Calculated properties

Formula & Space group & Case & Method & Remark & Result \\
\hline
Ru_i in amorphous Ta$_{50}$N$_{32}$O$_{18}$ & - & relaxed from the largest voids, mean over sites & RPBE on r²SCAN geometries & not checked against measurements; a learned potential made the glass; the glass settled further at some sites & formation energy in the Ru-rich limit (bulk Ru reference) 0.80 eV \\
low-density a-SiO$_2$ & - & one Xe atom, at one cell's lowest site, centred 3.6 Å from the nearest atom of the undisturbed glass, closest contact Xe to O 3.62 Å & r²SCAN+rVV10 & not checked against measurements; the glass is a bond-switching model & dissolution energy (referenced to the free gas, negative if favorable) -0.33 eV; zero-point energy correction to the solution energy 0.00 eV \\
TaB2 & P6/mmm & interstitial Cu & PBEsol on r²SCAN geometries & not checked against measurements; it pushes an atom of B off its site & Cu defect formation energy (reference: elemental bulk Cu) 6.01 eV \\
low-k organosilicate glass (SiCOH) with a 2:3 CH3:Si ratio (Si$_{27}$C$_{18}$O$_{45}$H$_{54}$ supercell) & - & one H2 molecule, at one cell's lowest site, centred 2.75 Å from the nearest atom of the undisturbed glass, closest contact H to H 2.59 Å & rev-vdW-DF2 on r²SCAN+rVV10 geometries & not checked against measurements; the glass is a bond-switching model & dissolution energy (referenced to the free gas, negative if favorable) -0.11 eV \\
AlRu & Pm-3m & phosphorus interstitial defect, most stable site, P next to 2 Al and 4 Ru, P taken from P2 gas & DFT-r2SCAN & not checked against measurements & dissolution energy neglecting zero-point vibrations 1.83 eV; heat of solution with zero-point correction 1.90 eV \\
Ta$_2$N & P-31m & tungsten interstitial defect & RPBE on r²SCAN geometries & not checked against measurements; a lower, disordered structure isn't counted; it pushes an atom of N off its site & W defect formation energy (reference: elemental bulk W) 8.75 eV \\
an extra Ru atom in silicon-rich hydrogenated amorphous silicon nitride (SiN:H) with 13% H & - & charge +4, Fermi level at mid-gap, mean over cells' lowest sites & DD-PBE0 on r²SCAN geometries & not checked against measurements; the glass is a bond-switching model & solution energy with a gas-phase Ru atom as reference 0.75 eV \\
Al$_3$Ti & I4/mmm & fluorine interstitial defect, most stable site, F next to 2 Al and 1 Ti, F taken from HF with release of H2 & RPBE on rescaled r²SCAN geometries & not checked against measurements & dissolution energy neglecting zero-point vibrations 1.72 eV; dissolution energy with r2SCAN zero-point correction 1.67 eV \\
Al3Sc & Pm-3m & Nb on Al's site & PBEsol on r²SCAN geometries & not checked against measurements & E$_{sol}$(Nb), μ_Nb = E$_{bulk}$(Nb), μ_Al = E$_{bulk}$(Al) 1.05 eV \\
AlNi & Pm-3m & F bound to the Ni vacancy, F next to 2 Al, including the vacancy's formation, F taken from F2 gas, removed Ni referred to the pure element & RPBE on rescaled r²SCAN geometries & not checked against measurements & dissolution energy neglecting zero-point vibrations -0.48 eV; dissolution energy with r2SCAN zero-point correction -0.46 eV \\
Rh & Fm-3m & chlorine interstitial defect, most stable site, Cl next to 6 Rh, Cl taken from HCl with release of H2 & r²SCAN+rVV10 on rescaled r²SCAN geometries & not checked against measurements; the small cell strains the interstitial, raising its energy & dissolution energy neglecting zero-point vibrations 6.22 eV; dissolution energy with r2SCAN zero-point correction 6.24 eV \\
a-Si$_4$O$_5$N$_2$ & - & one HCl molecule, at one cell's lowest site, centred 3.14 Å from the nearest atom of the undisturbed glass, closest contact H to O 1.89 Å & r²SCAN on r²SCAN+rVV10 geometries & not checked against measurements; a learned potential made the glass; for the intact gas, which may also react with the glass & dissolution energy (referenced to the free gas, negative if favorable) -0.20 eV \\
Si_i in amorphous Ti$_{47}$N$_{33}$O$_{20}$ & - & relaxed from the largest voids, mean over sites & DFT-r2SCAN & not checked against measurements; a learned potential made the glass & formation energy in the Si-rich limit (bulk Si reference) 1.15 eV \\
Pd & Fm-3m & interstitial Cl, most stable site, Cl next to 6 Pd, Cl taken from Cl2 gas & PBEsol on rescaled r²SCAN geometries & not checked against measurements; run without spin, though r2SCAN would give the crystal moments & dissolution energy neglecting zero-point vibrations 3.32 eV; dissolution energy with r2SCAN zero-point correction 3.36 eV \\
Si$_{28}$B$_{24}$N$_{54}$C$_8$H$_{10}$ model of amorphous SiBCN with 8 at.% hydrogen & - & one He atom, at one cell's lowest site, centred 3 Å from the nearest atom of the undisturbed glass, closest contact He to H 3.01 Å & PBE0-D3(BJ) on r²SCAN+rVV10 geometries & not checked against measurements; the glass is a bond-switching model & dissolution energy (referenced to the free gas, negative if favorable) -0.05 eV \\
interstitial Mg in p-OSG (SiCOH), CH3/Si = 2/3 & - & charge 0, mean over cells' lowest sites & DD-PBE0 on r²SCAN geometries & not checked against measurements; the glass is a bond-switching model & solution energy with a gas-phase Mg atom as reference -0.40 eV \\